Calculated properties

Q: What does r²SCAN+rVV10 give for V2MgO5 (Cmcm)?
A: The volume is 12.5 Å³ per atom.